Crystal	Space group	Case	Method	Remark	Result
bare Rh(111)	-	C atom (bonded to 2 H and 2 C; C-C 1.51 to 1.52 Å) of intact adsorbed BuSH, coverage 1.01 per nm²	RPBE ΔSCF on r2SCAN+rVV10 geometries	not checked against measurements; at best metastable, as a reacted form is lower	core-level C 1s binding-energy shift (relative to C bonded to 2 H and 2 C in gaseous BuSH, 1.52 and 1.53 Å from its heavy neighbours, after adding the adsorbate-free surface's work function) -0.90 eV
cyclo[C(CHC)CH(O)CHCCHCH]* → cyclo[C(CHC)CH(O)CHCCCH]* + H* on Ru(10-11)	-	-	RPBE//rev-vdW-DF2	not checked against measurements	Δ<sub>r</sub>E for separately adsorbed species 0.04 eV
Si in place of Ni at the NiAl(110) / TaN(0001) (WC-type, Ta-terminated) coincidence interface	-	one solute per 1.51 nm² of interface, lattice-matched at 13:20 surface cells with a 16.1° twist, mismatch strain of 1.5% and -0.6% taken up by TaN	RPBE	not checked against measurements; an idealized interface, with no sites tried inside the TaN	segregation energy at the most stable site, relative to a substitutional site in bulk NiAl (negative = favorable segregation) -1.35 eV
4H-SiC	-	O<sub>C</sub>-O<sub>C</sub> associate, 4H polytype, charge +1, spin 1/2, on the hexagonal site of C and the hexagonal site of C, about C1 symmetry, nucleus: C with 4 Si at 1.87 to 1.89 Å, 1.87 Å from the atom with the most spin	r2SCAN on HSE06 geometries	this charge is never the stable one	integrated spin magnetization in the atom's Voronoi volume 0.064 electrons
α-cristobalite SiO<sub>2</sub>(101) surface with 4.9 single silanol groups per nm²	-	loss peak (mostly the O-H stretch of OH bonded to Si) in the infrared difference spectrum (after less before, reacting groups only, field normal to the surface, 20 cm-1 line width) of the step O-H* + Hf(OMe)4 → O-Hf(OMe)3* + MeOH, 1.6 nm² per periodic cell	r2SCAN+rVV10	such values missed their lab check in r2SCAN+rVV10; the product may have lower forms	harmonic frequency 3773 cm^-1
WC	No. 187	Ni diffusion by exchange with a vacancy, replacing tungsten, with a tungsten-site vacancy as its partner	PBEsol on r2SCAN geometries	not checked against measurements; activation energies built on it missed their lab check	migration energy in the (001) plane 3.51 eV; upper-bound activation energy for migration in three dimensions 4.25 eV; highest transition-state energy among the impurity hops, referenced to the ground-state impurity–vacancy complex 2.19 eV
C<sub>6</sub>H<sub>6</sub> adsorbed on the Mo (110) facet	-	-	rev-vdW-DF2	-	closest C(ads)–Mo(surf) contact 2.20 Å; length of the longest C-C bond within the adsorbed species 1.46 Å
beta-Si<sub>3</sub>N<sub>4</sub>	No. 176	Si<sub>N</sub> center, charge -1, on the N site with 3 Si at 1.73 to 1.74 Å, atom: N with 3 Si at 1.69 to 1.77 Å, 2.8 Å from the defect	HSE06 ΔSCF on r2SCAN geometries	such values missed their lab check	N 1s core-level shift relative to the same site in the perfect crystal -1.08 eV; N 1s core-level shift with respect to the site-averaged pristine bulk value -0.98 eV
fluorinated bixbyite Y2O3(111), with 3.1 F per nm²	-	reaction Y* + 3 F* + SiCl4(g) → Y vacancy + YF2Cl(g) + SiFCl3(g) at a top Y atom (originally bonded to 3 O and 3 F), 1.94 nm² cell	HSE06-D3(BJ)//r2SCAN+rVV10	r2SCAN+rVV10 missed its lab check on which materials etch	ΔE<sub>overall</sub> per atom removed 8.05 eV
wurtzite Al<sub>0.75</sub>Sc<sub>0.25</sub>N with 16.7% La on the cation sublattice	-	(0001) film, biaxial strain ε = +3%, one quasi-random cation arrangement in an Al<sub>28</sub>Sc<sub>12</sub>La<sub>8</sub>N<sub>48</sub> cell	GGA-PBEsol	the same calculation in r2SCAN+rVV10 missed its lab check	in-plane optical dielectric constant (perpendicular to c) 6.28; high-frequency relative permittivity ε<sub>∞</sub> along c 6.51
Si<sub>2</sub>ON<sub>2</sub>	No. 36	Ni<sub>i</sub> center	r2SCAN with HSE06 band edges	a lower state may be missing; less sure for a partly filled d or f shell; the host's gap may be too narrow	(0/+) thermodynamic transition level above the valence band edge 3.77 eV; (0/+) thermodynamic transition level below the conduction band edge 2.85 eV
interstitial O in amorphous In-Ga-Zn oxide (In:Ga:Zn = 4:1:1)	-	at a site where it rests at charge 0 as a peroxide ion, with O bonded to Ga at 1.89 Å, In at 2.26 Å, and O bonded to Zn at 1.98 Å, In at 2.21 Å, Ga at 2.21 Å, Fermi level at the conduction band minimum, against ½O2	r²SCAN	a learned potential made the glass; not checked against measurements, and a related check on crystals missed; one site in one model; includes a lasting rearrangement of the glass	defect formation energy, q = -2 -0.70 eV
amorphous InGaZnO<sub>4</sub> quenched at 270 K/ps	-	In atom (bonded to 5 O; 3.35 Å from the defect) at an O vacancy holding one H (charge +1; as H on metal; the missing O was bonded to 2 In and 2 Zn; nearest metals In at 1.9 Å, In at 2.4 Å, Zn at 2.8 Å, Zn at 2.8 Å and Zn at 3.0 Å)	r²SCAN	such values missed their lab check, which had only other elements; a learned potential made the glass	¹¹⁵In NMR quadrupolar coupling parameter C_Q -256 MHz; η (EFG) 0.51
clean p(2×2)-reconstructed Ge(100) surface with asymmetric (buckled) dimers after uptake of 6.3 HBr/nm²	-	1.28 nm² slab cell	r2SCAN+rVV10	a rebuilt layer, which a real surface needn't reach	number of back bonds broken in the simulation cell 6
Pca2₁ ZrO<sub>2</sub> with 6.25% Y on cation sites, compensated by vacancies on 1.56% of O sites	-	ε = +1% (biaxial), (001) film, Zr<sub>30</sub>Y<sub>2</sub>O<sub>63</sub> SQS supercell, uniform P reversal, spacer and polar layers trading places	r2SCAN+rVV10	this method missed its lab check; real films switch at far lower fields	intrinsic coercive field from the maximum slope of the switching path, forward 13.7 MV/cm; intrinsic coercive field from max. dE/dP along the path, backward switching 33.3 MV/cm
CH<sub>2</sub>CHCCH adsorbed on the Al-terminated Al<sub>3</sub>Ta(110) surface	-	-	optB88-vdW//rev-vdW-DF2	the same calculation in rev-vdW-DF2 missed its lab check	adsorption energy, with more negative values meaning stronger binding -2.11 eV; formation energy relative to CH<sub>4</sub>(g) and H<sub>2</sub>(g) 4.68 eV
HfSiO4	I41/amd	Al on Si's site, charge +1, spin 1, about C2 symmetry, nucleus: O with 1 Si at 1.63 Å and 2 Hf at 2.13 to 2.27 Å, 2.79 Å from the atom with the most spin, mean of 2 alike	PBEsol on HSE06 geometries	a lower, rearranged state exists; not a gapped ground state in this method	isotropic hyperfine parameter a for ¹⁷O -1.01 MHz; ¹⁷O anisotropic HFCC A<sub>aniso</sub> (A∥ = A<sub>iso</sub> + 2A_aniso) -2.42 MHz; C<sub>Q</sub>(¹⁷O) -2.35 MHz; integrated spin magnetization in the atom's Voronoi volume 0.031 electrons
single Hf atom on freestanding 1H-TaS<sub>2</sub> monolayer with one S vacancy in the top S layer	-	deposited from above, final relaxed position	rev-vdW-DF2	the same calculation in r2SCAN+rVV10 missed its lab check	h above the central plane of the sheet 2.18 Å
the reaction SiH2Cl2* → SiH2Cl* + Cl* on Ni/Si-terminated NiSi(111) precovered with 1.9 acac per nm²	-	1.54 nm² cell, acac: acetylacetonate	r2SCAN+rVV10//rev-vdW-DF2	the same calculation in rev-vdW-DF2 missed its lab check on clean surfaces' barriers	energy barrier for the surface reaction from the adsorbed initial state 0.14 eV; reverse activation barrier from the separately adsorbed products 1.28 eV; E<sub>TS</sub> relative to the gas-phase reactant -0.52 eV
hydroxylated monoclinic HfO<sub>2</sub>(001) with 7.6 bridging OH/nm²	-	reaction O-H* + (O)2HfCl2* → (O)3HfCl* + HCl (later ligand exchange; following O-H* + HfCl4 → O-HfCl3* + HCl and then O-H* + O-HfCl3* → (O)2HfCl2* + HCl; the grafted Hf is bonded to three O of the surface; one surface proton has also moved), in-plane supercell area 1.06 nm²	RPBE//r2SCAN+rVV10	r2SCAN+rVV10 missed its lab check on barriers; may be largely strain; the saddle may be that of another motion	activation energy 0.81 eV; reverse barrier relative to an intermediate state 0.44 eV; overall barrier height, largest energy difference between any state and a later, higher one, counting desorption 0.81 eV
the reaction (CH3)2NNH2* → CH3N(CH3)NH* + H* on N/Ti-terminated TiN(100)	-	-	rev-vdW-DF2	this method missed its lab check	energy barrier for the surface reaction from the adsorbed initial state 0.70 eV; E<sub>TS</sub> relative to the gas-phase reactant -0.45 eV
formation of HCl and SiF(OH)<sub>2</sub>(OSiH<sub>3</sub>) from HF and SiCl(OH)<sub>2</sub>(OSiH<sub>3</sub>) in aqueous solution	-	1 molar in pure water, molecules treated as undissociated, explicit solvent omitted	r2SCAN-D4/SMD//B3LYP-D4	checked against only a few measurements; the continuum hydrates HF too weakly	Gibbs free energy of reaction at 25 °C -46.5 kJ/mol
bare RuAl(110)	-	C atom (in C5H5; bonded to H and 2 C, and to Ru of the surface; one of 5 alike) of reacted MgCp2 (split into C5H5Mg (on Al and Ru) and C5H5 (on Ru)), coverage 1.00 per nm²	r2SCAN ΔSCF on r2SCAN+rVV10 geometries	its lab check passed, but had no case like this; other products may be lower	binding energy E<sub>b</sub> of the carbon 1s level with respect to the Fermi energy after calibration to one experimental line 284.33 eV
gas-phase reaction GeEt4 → GeEt3 + Et	-	-	ωB97M-V//PBE0-D3(BJ)	-	bond strength as the dissociation enthalpy at T = 298 K 319.7 kJ/mol; reaction Gibbs free energy at 298 K and 1 bar 258 kJ/mol; reaction Gibbs free energy at 500 K and 1 bar 215 kJ/mol; reaction Gibbs free energy at 700 K and 1 bar 172 kJ/mol